Simulation summary

Formula & Symmetry & Case & Theory & Remark & Surface energy [J/m2] \\
\hline
TiMoC2 & I41/amd & (001) surface & PBEsol & - & 1.46 \\
MgGa$_{2}$GeN$_{4}$ & Pmn2$_{1}$, No. 31 & (230) slab & r2SCAN & - & 1.84 \\
cesium mercury bromide CsHgBr$_{3}$ & Pm-3m, No. 221 & (210) slab & r²SCAN+rVV10 & perhaps lowered by a distortion & 0.18 \\
Mg$_{2}$Ti$_{3}$C$_{2}$O$_{3}$ & R-3m, No. 166 & (0001) slab & r2SCAN & - & 1.98 \\
nickel beryllium phosphide Ni$_{2}$Be$_{2}$P & P-3m1, No. 164 & (02-21) slab, ISPIN = 1 & r2SCAN & - & 1.02 \\
copper tantalum oxide Cu$_{2}$Ta$_{4}$O$_{11}$ & C2/c, No. 15 & (100) slab & r²SCAN+U & - & 1.05 \\
CuAl$_{2}$Si$_{2}$As$_{5}$ & C2, No. 5 & (11-1) slab & r2SCAN & may be polar & 0.88 \\
In$_{2}$GeTe$_{3}$ & Immm, No. 71 & (001) slab & r2SCAN & - & 0.30 \\
magnesium tungsten oxide MgW$_{2}$O$_{6}$ & P4$_{2}$/mnm, No. 136 & (101) slab & r2SCAN & - & 1.22 \\
niobium indium antimonide Nb$_{6}$InSb & Pm-3, No. 200 & (211) slab & PBEsol & - & 2.09 \\
MgB$_{2}$C & Amm2, No. 38 & (110) slab & r2SCAN & - & 1.64 \\
Pu2C3-type thorium sesquicarbide & - & (211) slab & r2SCAN & - & 1.50 \\
ZnGaAlGeN4 & I-4 & (110) surface & r2SCAN & - & 2.13 \\
CuAl$_{2}$AsSe$_{2}$ & I-4m2, No. 119 & (001) slab & r2SCAN & - & 0.32 \\
Ca$_{6}$CBi$_{2}$O & Fm-3m, No. 225 & (111) slab & r2SCAN & - & 0.81 \\
aluminum titanium nitride AlTi$_{4}$N$_{5}$ & P3m1, No. 156 & (10-12) slab & r2SCAN & - & 1.66 \\
Fe4RuSi5 & P4/mmm & (111) surface, no spin & r2SCAN & - & 1.93 \\
strontium titanium oxide SrTi$_{2}$O$_{5}$ & Cmmm, No. 65 & (010) slab & r2SCAN & - & 0.90 \\
Sc-Zr-Tc compound Sc$_{3}$ZrTc$_{8}$ & P3m1, No. 156 & (10-12) slab & r2SCAN & - & 2.50 \\
Pt4Ge3As2Te3 & R3 & (21-31) surface & r²SCAN+rVV10 & - & 1.31 \\
NF3 & P63 & (10-10) surface & r²SCAN+rVV10 & - & 0.08 \\
AgCd3 & Pm-3m & (110) surface & r2SCAN & - & 0.59 \\
lutetium yttrium carbide Lu$_{2}$Y$_{2}$C$_{3}$ & I2$_{1}$3, No. 199 & (301) slab & r2SCAN & may be polar & 1.54 \\
hafnium copper gallium antimonide Hf$_{10}$CuGa$_{2}$Sb$_{5}$ & Cm, No. 8 & (010) slab & r²SCAN+rVV10 & - & 1.43 \\
Se$_{5}$S & P2/c, No. 13 & (102) slab & r²SCAN+rVV10 & perhaps lowered by a distortion & 0.18 \\
Cd$_{5}$P$_{2}$I$_{4}$ & P31m, No. 157 & (10-10) slab & r²SCAN+rVV10 & - & 0.32 \\
bismuth arsenide Bi$_{2}$As & Imma, No. 74 & (071) slab & r²SCAN+rVV10 & perhaps lowered by a distortion & 0.39 \\
Cu6Mn13Ga5Te24 & C222 & (001) surface & r²SCAN+rVV10 & - & 0.65 \\
BaCu4Te2 & Cmmm & (151) surface & PBEsol & - & 0.47 \\
Mg$_{2}$AsN$_{3}$ & Cmc2$_{1}$, No. 36 & (001) slab & r2SCAN & may be polar & 1.79 \\
indium gallium nitride InGa$_{7}$N$_{8}$ & Cm, No. 8 & (021) slab & r2SCAN & - & 1.74 \\
In-Pb-Bi compound InPb$_{4}$Bi & Amm2, No. 38 & (010) slab & r2SCAN & perhaps lowered by a distortion & 0.30 \\